Task: estimate the r2SCAN+rVV10 result for a surface Ir atom (bonded to O and 9 Ir, and to Si of the adsorbate; 1.2 Å below the adsorbate-free surface's top heavy atom) beside intact adsorbed SiHCl3 on p(2×2)-O/Ir(111) (0.25 ML, fcc hollow) (adsorbed at an areal density of 0.98/nm²) (remark: partly dissociated, with a bond stretched by over 18%; at best metastable, as a reacted form is lower).
Answer: bond length d(Ir-O) 2.14 Å, minimum bond distance r_min(Ir–Ir) 2.61 Å, longest Ir–Ir bond length 2.88 Å and bond length between surface Ir and adsorbate Si 2.46 Å